cubic Ca3PCl3 (100) surface; r2SCAN+rVV10; surface energy per unit area: 0.49 J/m²
Nd2Hf3O8Cl2 (Pbcn, orthorhombic); r2SCAN+rVV10; E_f: -3.59 eV per atom
Na5Hf2F13 (C2/m, monoclinic); hybrid DFT (HSE06); calculated minimum direct band gap: 9.04 eV
CaVSi2O6 (C2/c, monoclinic); PBEsol+DMFT at 600 K, paramagnetic; maximum DMFT instantaneous local moment √⟨m_z²⟩: 3.01 μB; largest screened local moment along one axis from paramagnetic DMFT: 2.94 μB; Eg (DMFT, paramagnetic): 2.98 eV
BaSr4O5 (R-3m, rhombohedral); hybrid DFT (HSE06); calculated VBM–CBM gap: 4.20 eV
bcc SeF6 (Im-3m); hybrid DFT (HSE06); calculated minimum direct band gap: 6.93 eV
Sb3AsS6 (Pmc21); diffusion Monte Carlo on cohesion (with LDA's fixed nodes, against r2SCAN+rVV10); ΔE_coh (DMC − DFT): -0.22 eV per atom
TbFe4Al8 (I4/mmm, tetragonal); r2SCAN+DMFT at 600 K with a fixed double counting, paramagnetic (remark: 4f levels left out; 4f moments left out); charge gap of the paramagnetic DMFT solution: 0.0 eV; instantaneous local moment (DFT+DMFT): 1.883 μB; long-time μ_loc (DMFT): 0.93 μB
CrOF (Pmn21); HSE06+D3; E_f: -2.60 eV per atom
CuCrO4 (P-1, triclinic); r2SCAN+U; net magnetic moment μ: 0.00 μB per atom
monoclinic Y2O3 (C2/m); DFT (r2SCAN); net magnetic moment μ: 0.00 μB per atom
CeCuIn (20-21) surface (P-62m, hexagonal); DFT (r2SCAN); surface energy per unit area: 1.06 J/m²